transition-state theory on HSE06-D3(BJ)//r2SCAN+rVV10 gives tricarbonyl(1,3-cyclohexadiene)ruthenium adsorbed on a full inhibitor layer of trimethoxy(propyl)silane (bound by Si(nPr)(OMe)3 + H* → SiC5H13O2* + CH4O; 2.8 per nm²) on a-SiO2 (4.1 OH/nm²) (1.45 nm² supercell, gas pressure 10 Pa) (remark: not checked against measurements; one patch of a glass that a learned potential made; the slab has a lower form; with estimated vibrations) a base-10 logarithm of the equilibrium fractional coverage of the intact adsorbate at 250 °C, without reactions of -9.3.
transition-state theory on rev-vdW-DF2//r2SCAN+rVV10 gives (dimethylamino)trimethylsilane adsorbed on clean W(110) (1.13 nm² supercell, gas pressure 10 Pa) (remark: this method missed its lab check on desorption) a base-10 logarithm of the equilibrium fractional coverage of the intact adsorbate at 250 °C, without reactions of -4.5.
transition-state theory on rev-vdW-DF2//r2SCAN+rVV10 gives H2 adsorbed on amorphous Si3N4 with 4.3 NH2 and 4.3 NH per nm², carrying the product of Ru(tmm)(CO)3 → Ru(tmm)(CO)2* + CO (1.16 nm² supercell, gas pressure 10 Pa) (remark: not checked against measurements; one patch of a glass that a learned potential made; the slab has a lower form) a base-10 logarithm of the equilibrium fractional coverage of the intact adsorbate at 250 °C, without reactions of -7.9.
transition-state theory on rev-vdW-DF2//r2SCAN+rVV10 predicts that bis(ethylcyclopentadienyl)ruthenium adsorbed on a full inhibitor layer of diethyl disulfide (bound by Et2S2 → 2 C2H5S*; 2.5 per nm²), less one molecule per cell, on clean Ru(0001) (1.57 nm² supercell, gas pressure 10 Pa) (remark: not checked against measurements; with estimated vibrations) has a base-10 logarithm of the equilibrium fractional coverage of the intact adsorbate at 250 °C, without reactions of -5.9.